DFT results

[HSE] orthorhombic SiSr2 (No. 62), (100)-oriented surface, top layer Sr, then Sr, from the bulk band edges: electron affinity = 1.51 eV
[r²SCAN] HfZrO4 (Pc), Al on Zr's site next to Mg on Hf's site, an ordered alloy (remark: the host may rearrange around Al_Zr–Mg_Hf(0); Al_Zr–Mg_Hf can rearrange into a lower defect; the host may rearrange around Mg_Hf(0)): pair binding energy for Al_Zr (q = 0) + Mg_Hf (q = 0) → (Al_Zr-Mg_Hf) (q = 0) (positive if bound) = 1.12 eV
[r2SCAN+rVV10 with HSE06 band edges] alpha-Sb2Te3, O-for-Te substitution, site at 0 0 0, multiplicity 3, Wyckoff letter a (remark: further charges may be stable): E(0/2-) - E_VBM = 0.19 eV, E_CBM - E(0/2-) = 0.25 eV
[r2SCAN with HSE06 band edges] cubic AsGa, H-for-As substitution, growth conditions giving the lowest defect formation energy: defect formation energy with E_F halfway between the VBM and CBM = 3.04 eV
[r2SCAN with HSE06 band edges] pyrochlore Ge2O7Y2 (No. 227), Sb-for-Ge substitution, growth conditions giving the lowest defect formation energy: formation energy (charge +1, Fermi level at VBM) = -3.18 eV, formation energy (charge -1, Fermi level at VBM) = 6.36 eV
[r2SCAN+U] SrNi2(AsO4)2 (R-3), (01-12) surface, ending in O over Ni: γ_surf = 0.75 J/m^2
[HSE] CdCsErTe3 (No. 63), Er vacancy defect (remark: 4f levels left out): E(-/3-) - E_VBM = 1.02 eV, E_CBM - E(-/3-) = 1.17 eV
[r2SCAN with HSE06 band edges] Ag2CdO4 (No. 88), Cd on the Ag site, μ_i fixed by the host's decomposition phases: formation energy (charge -1, Fermi level at VBM) = 3.21 eV
[r²SCAN] Al3B2Ru4 (No. 123), (210)-oriented surface, top layer half a plane of Ru2Al, then B: γ_surf = 2.56 J/m^2
[r2SCAN with HSE06 band edges] BaSbO(BO3) (Pnma), Si on B's site: zero-phonon line for hole capture in charge state 0 = 2.66 eV, relaxation energy E_rel (hole capture, initial charge 0) = 1.73 eV, average vibrational quantum for hole capture by a center of charge 0 = 37 meV, classical activation barrier to radiationless hole capture at a centre of charge 0 = 0.12 eV, emission peak energy for radiative hole capture in charge state 0 = 0.92 eV, full width at half maximum of the emission band at room temperature for hole capture at charge 0 = 0.76 eV
[r²SCAN] beta-Ta (No. 136), (110)-oriented surface, top layer 2 Ta, then 2 Ta and 4 Ta: isotropic part of the surface stress tensor (positive for tension) = 3.1 N/m
[r2SCAN with HSE06 band edges] olivine-type Al2MgS4, Sc-for-Mg substitution, growth conditions giving the lowest defect formation energy (remark: further charges may be stable): defect formation energy with E_F halfway between the VBM and CBM = -0.48 eV